With r2SCAN molecular dynamics, we obtain for one impact of a neutral 25 eV Ar atom on fluorinated monoclinic HfO₂(1̄11) with 18.3 F per nm², after 4.6 exchanges per nm² of O for 2 F (along the normal, aimed 0.1 Å from the highest Hf atom, closest distance of the line 1.35 Å to F 1.2 Å above the top and 1.67 Å to F 1.0 Å above the top, with the slab at 0 K, depths taken from the host's highest atom, positive beneath, negative above) (remark: the total energy wasn't well conserved; one trajectory, not a mean) a potential energy gain after 42.8 fs of 5.88 eV, a potential energy gain after 53.2 fs of 8.08 eV, a potential energy gain after 64 fs of 9.32 eV, a potential energy gain after 74.9 fs of 8.60 eV, a potential energy gain after 115.3 fs of 8.48 eV and a potential energy gain after 407.6 fs of 7.57 eV.
With r2SCAN molecular dynamics, we obtain for one impact of a neutral 50 eV Ar atom on Si(111)-H (one H per top Si atom) with Cl substituted for H at 5.2 nm⁻² (θ = 0° from the surface normal, impact parameter b = 1.16 Å (Cl, height 2.0 Å) and 1.16 Å (Si, depth 0.1 Å), T_slab = 0 K, depth = 0 at the topmost host atom, negative above) (remark: one trajectory, not a mean) a potential energy gain after 0.8 fs of -0.01 eV, a potential energy gain after 5 fs of 0.06 eV, a potential energy gain after 9.2 fs of 0.84 eV, a potential energy gain after 13.5 fs of 4.91 eV, a potential energy gain after 18.1 fs of 12.80 eV and a potential energy gain after 19.1 fs of 13.43 eV.